{"formula": "ordered W0.5Mo0.5Se2", "sg": "Pmmn, no. 59", "case": "2D form, 2-layer stack", "xc": "PBEsol", "conduction band minimum below the vacuum level [eV]": 3.90}
{"formula": "α-cristobalite SiO2", "sg": "P41212", "case": "(001) surface, 7.0 Å film", "measured": "SiO2 (phase not stated): electron affinity = 0.9 eV", "xc": "HSE06", "conduction band minimum below the vacuum level [eV]": 3.97}
{"formula": "CsAuBr3 perovskite(100)", "sg": "I4/mmm, no. 139", "case": "7.9 Å thick", "xc": "revTPSS", "conduction band minimum below the vacuum level [eV]": 4.94}
{"formula": "CdZnO2", "sg": "R3m", "case": "(11-20) surface, 6.9 Å film", "xc": "PBE", "conduction band minimum below the vacuum level [eV]": 4.84}